Calculated properties

r²SCAN gives Y,Ga-codoped polar orthorhombic (Pca2_1) Hf₀.₅Zr₀.₅O₂ with Y on 3.12% and Ga on 3.12% of the cation sites and compensating vacancies on 1.56% of the O sites (stress-free, one quasi-random Hf15Zr15YGaO63 cell, single domain, axis 1 the long one and 3 along the polarization as counted from fluorite) (remark: not checked against measurements) an elastic constant C44 of 79 GPa, an elastic constant C55 of 73 GPa and an elastic constant C66 of 112 GPa.

GGA-PBEsol gives HfO₂:Ca (Pca2₁, 3.12% cation-site substitution, 1.56% of O sites vacant for charge balance) ((001) film at -1% biaxial strain, one quasi-random Hf31CaO63 cell, single domain, axis 1 the long one and 3 along the polarization as counted from fluorite) (remark: not checked against measurements) an elastic constant C44 of 88 GPa, an elastic constant C55 of 90 GPa and an elastic constant C66 of 129 GPa.

DFT-LDA gives polar Pca2₁ ZrO₂ with cation-site Nb and anion-site N fractions of 12.5% and 6.25% respectively (stress-free, one quasi-random Zr28Nb4O60N4 cell, single domain, axis 1 the long one and 3 along the polarization as counted from fluorite) (remark: not checked against measurements) an elastic constant C44 of 85 GPa, an elastic constant C55 of 93 GPa and an elastic constant C66 of 129 GPa.

HSE gives polar orthorhombic (Pca21) Hf0.5Zr0.5O2 with Y on 12.5% of the cation sites and compensating vacancies on 3.12% of the O sites (stress-free, one quasi-random Hf14Zr14Y4O62 cell, single domain, axis 1 the long one and 3 along the polarization as counted from fluorite) (remark: not checked against measurements) an elastic constant C44 of 75 GPa, an elastic constant C55 of 57 GPa and an elastic constant C66 of 96 GPa.